orthorhombic ZrSn₅Ga₂O₂ in No. 38
functional: GGA-PBEsol
remark: doubtful
N(E) within ~0.2 eV of EF: 0.321 states/eV per atom

1T-VSeS
functional: rev-vdW-DF2
N(E) within ~0.2 eV of EF: 0.826 states/eV per atom
mean Fermi velocity ⟨vF⟩: 2.769 10⁵ m/s
G_VRH: 33.60 GPa
Hill Young's modulus EH: 81.49 GPa
C11: 162.4 GPa
C12: 30.32 GPa

tetragonal TiNi₂Au in No. 123
functional: DFT-LDA
N(E) within ~0.2 eV of EF: 1.457 states/eV per atom
mean Fermi velocity ⟨vF⟩: 1.621 10⁵ m/s

CePdIn2 in Cmcm
functional: optPBE-vdW
remark: doubtful: the average over energy may be far from the value at the Fermi level itself, and can even change the other way
N(E) within ~0.2 eV of EF: 2.180 states/eV per atom

tetragonal Rh₄Cu₂In₂BC in No. 139, under +6.75% shear between [110] and [001]
functional: GGA-PBEsol
N(E) within ~0.2 eV of EF: 0.325 states/eV per atom
strain energy Es: 5.911 meV atom⁻¹
shear component of the stress tensor: 2.337 GPa

hexagonal Co₃Ni in No. 187
functional: r²SCAN-L
N(E) within ~0.2 eV of EF: 0.889 states/eV per atom
mean Fermi velocity ⟨vF⟩: 3.213 10⁵ m/s
spin polarization P close to the Fermi level: -68.61 %
highest spin moment of any atom: 1.728 Bohr magnetons

hexagonal LaAuAl in No. 187
functional: DFT-LDA
N(E) within ~0.2 eV of EF: 0.996 states/eV per atom
mean Fermi velocity ⟨vF⟩: 3.222 10⁵ m/s

hexagonal Pt₂GeSi₂ in No. 194, with the lattice vectors of Pt₂SnSi₂
functional: r²SCAN+SOC
N(E) within ~0.2 eV of EF: 0.332 states/eV per atom

rhombohedral Ta₃Ti₅ in No. 155
functional: GGA-PBEsol
N(E) within ~0.2 eV of EF: 1.457 states/eV per atom

tetragonal SrCrS₂ in No. 129, with the lattice vectors of BaCrS₂
functional: GGA-PBEsol
N(E) within ~0.2 eV of EF: 0.150 states/eV per atom
spin polarization P close to the Fermi level: 49.46 %
highest spin moment of any atom: 3.384 Bohr magnetons
MCA energy (positive for easy-axis anisotropy): 0.039 meV atom⁻¹
magnetocrystalline anisotropy energy per unit volume (positive values favor an easy axis): 0.272 MJ/m³
μ_orb of the most magnetic element: -0.021 Bohr magnetons

PtCu6Ge in P-6m2
functional: HSE06 hybrid DFT
N(E) within ~0.2 eV of EF: 0.215 states/eV per atom

rhombohedral Ti₂CuAl₄ in No. 166
functional: r2SCAN meta-GGA
N(E) within ~0.2 eV of EF: 0.637 states/eV per atom

monoclinic InAl₃N₃Sb in No. 8
functional: r²SCAN+SOC
N(E) within ~0.2 eV of EF: 0.197 states/eV per atom

trigonal Ti₆Y₂N in No. 164
functional: HSE06 hybrid DFT
remark: doubtful: the average over energy may be far from the value at the Fermi level itself, and can even change the other way
N(E) within ~0.2 eV of EF: 0.632 states/eV per atom

Ni2Ge in P-62m, +2% biaxial strain in the (0001) plane, other dimensions held
functional: r2SCAN meta-GGA
N(E) within ~0.2 eV of EF: 0.383 states/eV per atom
strain energy Es: 12.52 meV atom⁻¹
average in-plane stress (σxx + σyy)/2 (tensile > 0): 8.291 GPa

hexagonal Cr₂N, at 8 GPa
functional: r2SCAN meta-GGA
N(E) within ~0.2 eV of EF: 1.003 states/eV per atom

alpha-SnO
functional: LDA+SOC
N(E) within ~0.2 eV of EF: 0.051 states/eV per atom

orthorhombic Ag₃CuIn₂ in No. 38
functional: OFR2
N(E) within ~0.2 eV of EF: 0.264 states/eV per atom

tetragonal AgAl₂S₄ in No. 111
functional: HISS
N(E) within ~0.2 eV of EF: 0.480 states/eV per atom

orthorhombic Mo₃Au₅ in No. 25
functional: r²SCAN-L
N(E) within ~0.2 eV of EF: 0.494 states/eV per atom

A15 V₃Ir in No. 223
functional: MS2
remark: doubtful
N(E) within ~0.2 eV of EF: 0.599 states/eV per atom

GdAg2In in Fm-3m, +2.25% shear strain between [110] and [001]
functional: HSE06 hybrid DFT
N(E) within ~0.2 eV of EF: 0.278 states/eV per atom
spin polarization P close to the Fermi level: -15.38 %
highest spin moment of any atom: 7.118 Bohr magnetons

orthorhombic Ni₂S₂ClI in No. 25
functional: SCAN+rVV10
N(E) within ~0.2 eV of EF: 0.643 states/eV per atom

K2TaBr6 in Fm-3m, -1.2% uniaxial strain along [110]
functional: HSE06 hybrid DFT
remark: doubtful: the cells may be in different spin or electronic states, so their differences needn't come from the stated change
N(E) within ~0.2 eV of EF: 0.523 states/eV per atom
strain energy Es: -4.851 meV atom⁻¹
uniaxial normal stress (compression negative): -0.245 GPa